Calculated properties

Within r²SCAN+rVV10//rev-vdW-DF2, SiBr3CH3 adsorbed on Si-terminated TaSi2(10-12) (remark: the same calculation in rev-vdW-DF2 missed its lab check on binding energies) is found to have an adsorption free energy in the harmonic approximation at 200 °C and 10 Pa of 0.77 eV, an adsorption free energy in the harmonic approximation at 300 °C and 10 Pa of 1.03 eV and an adsorption free energy in the harmonic approximation at 400 °C and 10 Pa of 1.28 eV.